Calculated properties

Calculations on orthorhombic GePd in #63 (on the lattice of PdSb) with DFT-r2SCAN yield a bulk modulus of 39 GPa.

With DFT-PBEsol, we obtain for tetragonal Bi3Ca7O2 in #139 (on the lattice of Sr7Bi3O2) a bulk modulus of 18 GPa.

With DFT-PBEsol, we obtain for Zr3Au2 in I4/mmm a bulk modulus of 126 GPa.

Calculations on monoclinic ordered Cd0.2Hg0.8Se0.6Te0.4 in #8 with DFT-r2SCAN yield a bulk modulus of 45 GPa.

Calculations on cubic BaInO3 in #221 with MACE-MPA-0 (machine-learned potential) yield a bulk modulus of 104 GPa.

Calculations on cubic Ru3V in #221 with optB88-vdW yield a bulk modulus of 278 GPa.

With DFT (LDA), we obtain for tetragonal Ca2CrIO3 in #129 a bulk modulus of 57 GPa.

With SevenNet-l3i5 (machine-learned potential), we obtain for tetragonal Co2CrCuN in #123 a bulk modulus of 230 GPa.

With AM05, we obtain for HgMgS2 in R3m a bulk modulus of 55 GPa.

Calculations on LiLuNiSi in F-43m with MACE-MPA-0 (machine-learned potential) yield a bulk modulus of 120 GPa.

Calculations on cubic AlBr6Sc in #225 with PET-MAD-S 1.6+D3(BJ) (machine-learned potential) yield a bulk modulus of 39 GPa.

Calculations on cubic NaNbO3 with AFQMC yield a bulk modulus of 207 GPa. Experiment gives NaNbO3 (Pbcm) a bulk modulus of 157.5 GPa (298 K).